Task: estimate the LAK result for TiMnRhGe (F-43m) (+1.6% biaxial strain in the (001) plane).
Answer: strain energy E_s 7.902 meV atom⁻¹ and average in-plane stress (σ_xx + σ_yy)/2 (tensile > 0) 5.922 GPa

Task: estimate the PBEsol result for InGaAsSb (Pmm2) (-4.5% uniaxial strain along [100]).
Answer: strain energy E_s 12.51 meV atom⁻¹ and uniaxial stress σ (positive in tension) -3.189 GPa

Q: What does LDA give for LiCa2PSe (P4/mmm) (-3% biaxial strain in the (001) plane)?
A: The strain energy E_s is 21.15 meV atom⁻¹ and the average in-plane stress (σ_xx + σ_yy)/2 (tensile > 0) is -4.934 GPa.

Q: What does PET-OMat-S+D3(BJ) (machine-learned potential) give for Ba3PtO4 (I4/mmm) (+1% biaxial strain in the (001) plane)?
A: The strain energy E_s is 3.317 meV atom⁻¹ and the average in-plane stress (σ_xx + σ_yy)/2 (tensile > 0) is 2.835 GPa.

Q: What does TM give for BaSrCa2P2O (I4mm) (-1% uniaxial strain along [001])?
A: The strain energy E_s is 0.824 meV atom⁻¹ and the uniaxial stress σ (positive in tension) is -0.949 GPa.

Task: estimate the r2SCAN result for CdIn2SiO6 (R3) (+2.25% biaxial strain in the (0001) plane, other dimensions held).
Answer: strain energy E_s 16.89 meV atom⁻¹ and average in-plane stress (σ_xx + σ_yy)/2 (tensile > 0) 9.977 GPa

Q: What does Stillinger-Weber (force field) give for zinc-blende ZnS (-3% biaxial strain in the (111) plane)?
A: The strain energy E_s is 17.27 meV atom⁻¹ and the average in-plane stress (σ_xx + σ_yy)/2 (tensile > 0) is -5.784 GPa.

Q: What does r2SCAN+D3(BJ) give for InSiS3 (P-31m) (+1% biaxial strain in the (0001) plane, other dimensions held)?
A: The strain energy E_s is 2.255 meV atom⁻¹ and the average in-plane stress (σ_xx + σ_yy)/2 (tensile > 0) is 1.618 GPa.

Task: estimate the PBEsol result for LuCoH6 (R-3m) (+1.5% biaxial strain in the (0001) plane).
Answer: strain energy E_s 2.052 meV atom⁻¹ and average in-plane stress (σ_xx + σ_yy)/2 (tensile > 0) 3.194 GPa

Task: estimate the PET-OMAD-S (machine-learned potential) result for ScGaAl2N4 (Pmm2) (+1% biaxial strain in the (001) plane).
Answer: strain energy E_s 1.383 meV atom⁻¹ and average in-plane stress (σ_xx + σ_yy)/2 (tensile > 0) 1.875 GPa

Task: estimate the PET-OMAD-S (machine-learned potential) result for SrSn4Se5 (Immm) (-2% uniaxial strain along [010]).
Answer: strain energy E_s 4.554 meV atom⁻¹ and uniaxial stress σ (positive in tension) -2.797 GPa

Task: estimate the PET-OMAD-S+D3(BJ) (machine-learned potential) result for CuF3 (R-3c) (+2.4% biaxial strain in the (10-10) plane).
Answer: strain energy E_s 4.855 meV atom⁻¹ and average in-plane stress (σ_xx + σ_yy)/2 (tensile > 0) 2.716 GPa

Task: estimate the r2SCAN result for AlB2N3 (P-4m2) (+1.5% biaxial strain in the (001) plane, other dimensions held).
Answer: strain energy E_s 6.883 meV atom⁻¹ and average in-plane stress (σ_xx + σ_yy)/2 (tensile > 0) 10.48 GPa

Q: What does GFN1-xTB (tight binding) give for BeCu2BrCl3 (Cm) (-2.4% biaxial strain in the (010) plane, other dimensions held)?
A: The strain energy E_s is 6.262 meV atom⁻¹ and the average in-plane stress (σ_xx + σ_yy)/2 (tensile > 0) is -1.938 GPa.

Task: estimate the r2SCAN result for orthorhombic LaGaO3 (Pnma) (+4.5% shear strain between [001] and [010]).
Answer: strain energy E_s 7.795 meV atom⁻¹ and shearing stress 4.684 GPa

Q: What does MACE-MPA-0 (machine-learned potential) give for RhPtNiAl3 (P3m1) (-3% biaxial strain in the (0001) plane)?
A: The strain energy E_s is 25.59 meV atom⁻¹ and the average in-plane stress (σ_xx + σ_yy)/2 (tensile > 0) is -10.34 GPa.

Task: estimate the EAM (force field) result for L12 Pd3Ag (-1.5% biaxial strain in the (001) plane).
Answer: strain energy E_s 2.912 meV atom⁻¹ and average in-plane stress (σ_xx + σ_yy)/2 (tensile > 0) -2.138 GPa

Task: estimate the PET-MAD-S 1.6+D3(BJ) (machine-learned potential) result for HgZn2SeTe2 (Imm2) (+0.5% uniaxial strain along [010]).
Answer: strain energy E_s 0.123 meV atom⁻¹ and uniaxial stress σ (positive in tension) 0.285 GPa

Task: estimate the LAK result for RbCsMgBrCl3 (I4mm) (+3% biaxial strain in the (001) plane, other dimensions held).
Answer: strain energy E_s 8.686 meV atom⁻¹ and average in-plane stress (σ_xx + σ_yy)/2 (tensile > 0) 1.465 GPa

Q: What does r2SCAN give for InGa2N3 (I-4m2) (+3% uniaxial strain along [001])?
A: The strain energy E_s is 5.433 meV atom⁻¹ and the uniaxial stress σ (positive in tension) is 4.798 GPa.

Q: What does revTPSS give for ordered Ge0.125Si0.875 (I-42m) (+1% biaxial strain in the (001) plane)?
A: The strain energy E_s is 0.835 meV atom⁻¹ and the average in-plane stress (σ_xx + σ_yy)/2 (tensile > 0) is 1.608 GPa.

Task: estimate the LAK result for tetragonal rutile stannic oxide (+1.6% uniaxial strain along [110], other dimensions held).
Answer: strain energy E_s 3.605 meV atom⁻¹ and uniaxial stress σ (positive in tension) 6.250 GPa

Q: What does r2SCAN+D4 give for tellurobismuthite (bismuth(III) telluride) (-2.4% uniaxial strain along [1-100])?
A: The strain energy E_s is 3.309 meV atom⁻¹ and the uniaxial stress σ (positive in tension) is -1.223 GPa.

Q: What does PBEsol give for Na2LaScSeS3 (Pm) (-1% biaxial strain in the (010) plane)?
A: The strain energy E_s is 1.333 meV atom⁻¹ and the average in-plane stress (σ_xx + σ_yy)/2 (tensile > 0) is -0.941 GPa.

Task: estimate the LAK result for GeSi3 (P3m1) (+2.4% biaxial strain in the (0001) plane).
Answer: strain energy E_s 16.67 meV atom⁻¹ and average in-plane stress (σ_xx + σ_yy)/2 (tensile > 0) 5.055 GPa

Task: estimate the LDA result for C2BiO3 (C2/m) (-2.4% biaxial strain in the (100) plane) (remark: doubtful: it relaxed to a cell whose proportions differ from the given one's by over 8%).
Answer: strain energy E_s 6.800 meV atom⁻¹ and average in-plane stress (σ_xx + σ_yy)/2 (tensile > 0) -3.542 GPa

Q: What does r2SCAN give for C54-titanium disilicide (+2.4% uniaxial strain along [001], other dimensions held) (remark: doubtful)?
A: The strain energy E_s is 9.744 meV atom⁻¹.

Q: What does PBEsol give for zinc-blende gallium(III) nitride (+3% biaxial strain in the (110) plane)?
A: The strain energy E_s is 23.70 meV atom⁻¹ and the average in-plane stress (σ_xx + σ_yy)/2 (tensile > 0) is 11.30 GPa.

Task: estimate the EAM (force field) result for omega-niobium metal (P6/mmm) (+3% uniaxial strain along [1-100]).
Answer: strain energy E_s 3.437 meV atom⁻¹ and uniaxial stress σ (positive in tension) 2.057 GPa

Task: estimate the HSE06+D3(BJ) result for laitakarite (Bi4Se3) (-1.5% uniaxial strain along [1-100]).
Answer: strain energy E_s 1.240 meV atom⁻¹ and uniaxial stress σ (positive in tension) -0.970 GPa

Task: estimate the Hartree-Fock+SOC result for ordered In0.5Ga0.5Te (I4/mcm) (-0.5% uniaxial strain along [100]).
Answer: strain energy E_s 0.045 meV atom⁻¹ and uniaxial stress σ (positive in tension) -0.070 GPa

Task: estimate the r2SCAN result for CsK2Rb2F5 (C2/m) (-3% uniaxial strain along [001]).
Answer: strain energy E_s 1.562 meV atom⁻¹ and uniaxial stress σ (positive in tension) -0.732 GPa